Cu3SrBa2O7 [Pmmm, orthorhombic]
functional: r2SCAN
density: 6.23 g/cm³
energy above competing phases: 56 meV/atom
cohesive energy: 4.65 eV/atom
states at Fermi level: 0.37 per eV per atom

Sr2HgIn [Fm-3m]
functional: r²SCAN+rVV10
volume: 31.8 Å³ per atom

Al2BaGe [Cmcm, orthorhombic]
functional: r2SCAN
volume: 25.5 Å³ per atom

Sc3YO6 [P2_1/m, monoclinic]
functional: diffusion Monte Carlo on cohesion (with LDA's fixed nodes, against r²SCAN)
correction by diffusion Monte Carlo to the cohesive energy: -0.03 eV per atom

Hf2Se3 [Fddd, orthorhombic], (100) facet
functional: r2SCAN
work function: 3.78 eV

GeN [P63/mmc], no spin
functional: r2SCAN
density: 5.31 g/cm³
cohesive energy: 4.26 eV/atom

Al2SiO5 [Pbam, orthorhombic], (041) facet
functional: r2SCAN
ionization potential: 6.93 eV

Al7Pd5Mn6 [P-62m, hexagonal]
functional: r2SCAN
bulk modulus: 122 GPa

Mo5O12 [Pbcn, orthorhombic]
functional: r²SCAN+U
density: 3.63 g/cm³
energy above competing phases: 4 meV/atom

MgSiO5C [P1, triclinic]
functional: r²SCAN+rVV10
net magnetic moment: 0.00 μB per atom

Ni2Co [Pnma, orthorhombic]
functional: r2SCAN
formation energy: 0.02 eV per atom

ZnAg2Sb [P2_1/c, monoclinic]
functional: r²SCAN+rVV10
formation energy: 0.04 eV per atom

Mn6V2Nb [Fmmm, orthorhombic], (010) facet
functional: r2SCAN
surface energy: 1.91 J/m²

HfAl2S5 [R3m, rhombohedral]
functional: r²SCAN+rVV10
formation energy: -1.44 eV per atom

Ti4ON4 [Cm]
functional: r2SCAN
volume: 10.3 Å³ per atom

AlMn5Ti3 [P6_3/mcm, hexagonal]
functional: PBEsol
formation energy: -0.29 eV per atom

Zr4Rb5F21 [P2_1, monoclinic], (10-1) facet
functional: r²SCAN+rVV10
remark: perhaps lowered by a distortion
surface energy: 0.35 J/m²

Pd6S [P-31c, trigonal]
functional: PBEsol+DMFT at 600 K with a fixed double counting, paramagnetic
paramagnet's gap by DMFT: 0.0 eV
mass enhancement by DMFT: 1.08
electronic heat capacity coefficient γ by DMFT, per formula unit: 8.9 mJ/(mol K²)
largest instantaneous local moment along one axis by DMFT: 0.71 μB
paramagnet's largest lasting local moment along one axis by DMFT: 0.03 μB

NiGeRuO5 [P-1, triclinic]
functional: r²SCAN+U
formation energy: -1.41 eV per atom

Sn3In [P6/mmm, hexagonal]
functional: r²SCAN+rVV10
formation energy: 0.06 eV per atom

AlV2F9 [P-3m1]
functional: r²SCAN+U
calculated band gap: 1.66 eV

Pt3IrPr2 [P4_332, cubic]
functional: r2SCAN
formation energy: -1.02 eV per atom

triberyllium diphosphide [I4_1/amd, tetragonal]
functional: r2SCAN
density: 2.24 g/cm³
cohesive energy: 3.96 eV/atom
expt.: Be3P2 (Mn2O3 type, Ia-3): density 2.234 g/cm³

Sn2SiO6 [P2_12_12, orthorhombic]
functional: r²SCAN+rVV10
calculated least direct gap: 2.88 eV